Calculated properties

Calculations on bis(tert-butylimido)bis(dimethylamido)molybdenum adsorbed on a full inhibitor layer of acetic acid (bound by AcOH + OH* → C2H3O2* + H2O; 5.4 per nm²) on amorphous Al2O3 with 7.2 OH per nm² (1.11 nm² cell) with r2SCAN+rVV10 (remark: crowded by its periodic images; one patch of a glass that a learned potential made; the reference layer relaxed to a lower form; the slab has a lower form) yield a closest Mo···H contact, Mo of the molecule to H of an inhibitor of 3.03 Å, a height of the precursor's Mo relative to the undisturbed layer's topmost non-H atom of 3.5 Å and a Bader net charge of the adsorbate of 0.02 e.